formula & space group & system & functional & remark & result \\
\hline
monoclinic Ge₃C & #8 & As dopant on a Ge site (AsGe) (site 1 of 12), 1 out of 36 & GFN1-xTB (tight binding) & - & mean density of states in a window of roughly ±0.4 eV centred on EF 0.106 states/eV per atom \\
GaAlPSb & R3m & Ge substituting for Al, 1 in 7 & PBE & doubtful & mean density of states in a window of roughly ±0.4 eV centred on EF 0.135 states/eV per atom \\
monoclinic In₂AgAu₅O₄ (indium silver gold oxide) & #6 & - & PBE & - & mean density of states in a window of roughly ±0.4 eV centred on EF 0.181 states/eV per atom \\
Al2NP & R-3m & C substituting for N, 25% C & revPBE & - & mean density of states in a window of roughly ±0.4 eV centred on EF 0.180 states/eV per atom \\
tetragonal ordered Hf₀.₅Zr₀.₅C & #123 & - & PBE & - & mean density of states in a window of roughly ±0.4 eV centred on EF 0.153 states/eV per atom \\
cubic TiH (titanium hydride) & #225 & neutral interstitial H (Hᵢ), cell size N_atoms = 54 & r2SCAN & - & mean density of states in a window of roughly ±0.4 eV centred on EF 0.707 states/eV per atom \\
rhombohedral SnCdSeTe & #160 & neutral interstitial Se (Seᵢ), cell size N_atoms = 28 & SCAN & - & mean density of states in a window of roughly ±0.4 eV centred on EF 0.110 states/eV per atom \\
Mn2PtNi & Cmmm & - & PBE & - & mean density of states in a window of roughly ±0.4 eV centred on EF 0.643 states/eV per atom; spin polarization near the Fermi level -20.31 %; highest spin moment of any atom 3.584 μB \\